When the etch step *Al + *OH + HF(g) + NH3(g) → *Al-F + H2O(g) + NH3(g) (HF turning OH into H2O, with NH3 as the proton's relay) on AlN(0001) face with θ_OH = 3/4 and θ_H2O = 1/4 on the topmost Al sites (1.00 nm² supercell) is calculated with RPBE//r2SCAN+rVV10 (remark: not checked against measurements; a barrierless path may exist; a better way to the gas may need less; a higher saddle may lie on the way; other bonds change too; the polar slab has an unscreened field; the saddle covers only a later part of the step; the surface is metastable, as it has a lower form), the overall activation energy (maximum energy rise from any state to any later state, desorption included) is 0.95 eV. When the reaction O-H* + Hf(OtBu)4 → O-Hf(OtBu)3* + tBuOH (first ligand exchange) on hydroxylated monoclinic-phase HfO2 (-111), OH site density 2.3 per nm² terminal plus 2.3 per nm² bridging (surface cell area 1.31 nm²) is calculated with rev-vdW-DF2//r2SCAN+rVV10 (remark: r2SCAN+rVV10 missed its lab check on barriers; a higher saddle may lie on the way), the overall activation energy, largest rise from any state to a later one, with desorption included is 1.08 eV. We ran r2SCAN+rVV10 on the etch step *W + *F → WF(g) (the W is an adatom, and takes F from the terrace) on W(110) with 0.9 F per nm² on its terrace (1.13 nm² cell) (remark: not checked against measurements; a higher saddle may lie on the way; the open-shell product is less sure; the saddle may be that of another motion) and found that its overall energy barrier, desorption included (largest energy rise from any state to any later state) is 6.56 eV. We ran HSE06-D3(BJ)//r2SCAN+rVV10 on the reaction SiH4(g) + Cl* → H* + SiH3Cl(g) (exchange with a surface group; the two bonds swap partners) at a surface Ge atom next to Si on Si(001)-(2×1)-Cl surface (surface cell area 2.36 nm²) (remark: not checked against measurements; includes a rearrangement after desorption; other bonds change too) and found that its overall activation energy, largest rise from any state to a later one, with desorption included is 1.34 eV. We ran rev-vdW-DF2 on inward hopping of H atoms at the stepped (321) facet of Mo (most weakly bound atom of a 14.4 atoms/nm² H adlayer (8 per cell), the rest remaining adsorbed, from its most stable subsurface site within 2.15 Å of the surface to its most stable site at a depth of 2.15–4.3 Å) (remark: not checked against measurements) and found that its overall energy barrier without zero-point correction is 0.48 eV, its ZPE correction to E_a is -0.04 eV and its pre-exp. factor (300 °C) is 1e+13 s⁻¹. We ran RPBE on rescaled rev-vdW-DF2 geometries on migration of the H atom from a deeper site toward the Si-terminated (111) surface of NiSi2 (5 H adatoms per cell (9.8 nm⁻²), the most weakly bound one resurfacing from its preferred site at most 2.58 Å deep to its preferred surface site while the rest remain adsorbed) (remark: not checked against measurements) and found that its overall energy barrier without zero-point correction is 0.31 eV. When the ligand transfer F* + HCOOH → HCOO* + HF, which hands HCOO to the added Al atom (originally bonded to 5 F) on α-AlF3 (01-12) surface with one additional AlF3 unit on it (surface unit cell of 1.92 nm²) is calculated with RPBE//r2SCAN+rVV10 (remark: r2SCAN+rVV10 missed its lab check on barriers; a higher saddle may lie on the way; a lower path may exist; the barrier may be largely the molecule's release from another site; the product has a lower form), the overall energy barrier, desorption included (largest energy rise from any state to any later state) is 1.81 eV. When the etch step *Zr + *OH + HCl(g) → *Zr-Cl + H2O(g) (HCl turning OH into H2O) on hydroxylated monoclinic ZrO2(001), with 7.5 bridging OH per nm² (1.07 nm² supercell) is calculated with r2SCAN+rVV10 (remark: not checked against measurements; a better way to the gas may need less; no saddle was found; the barrier from the intact adsorbed state is unknown), the overall activation energy (maximum energy rise from any state to any later state, desorption included) is 1.20 eV. When the etch step *AlCl + *Cl → AlCl2(g) (the Al is an adatom, and takes Cl from the terrace) on RuAl(110) with 6.0 Cl per nm² on its terrace (1.00 nm² cell) is calculated with r2SCAN+rVV10 (remark: not checked against measurements; its electronic state is in doubt; r2SCAN+rVV10's magnetism here may be an artefact; the open-shell product is less sure), the overall energy barrier, desorption included (largest energy rise from any state to any later state) is 3.98 eV. We ran ωB97M-V//r2SCAN+rVV10 on the reaction OH* + CF3COOH → O2CCF3* + H2O (surface group's replacement) on hydroxylated wurtzite ZnO(0001) surface with a bridging OH density of 5.6 nm⁻² (surface cell area 1.08 nm²) (remark: not checked against measurements; no saddle was found; the polar slab has an unscreened field; the product isn't quite the equation's) and found that its overall activation energy, largest rise from any state to a later one, with desorption included is 0.94 eV. When outward hopping of H atoms at the Al3Sc(111) surface with Al/Sc termination (1.1 H atoms/nm², from the lowest-energy site at a depth of 2.15–4.3 Å to the lowest-energy site within 2.15 Å below the surface) is calculated with rev-vdW-DF2 (remark: not checked against measurements), the overall energy barrier without zero-point correction is 0.11 eV, the ZPE correction to E_a is -0.02 eV and the pre-exp. factor (300 °C) is 9.3e+12 s⁻¹. We ran rev-vdW-DF2 on inward diffusion of H at the Ni/Si-terminated NiSi(010) surface (axes b < a < c, 1.7 H atoms/nm², from its most stable site on the surface to that up to 2.15 Å deep) (remark: not checked against measurements) and found that its overall energy barrier without zero-point correction is 1.30 eV, its ZPE correction to E_a is -0.03 eV and its pre-exp. factor (300 °C) is 7.2e+12 s⁻¹.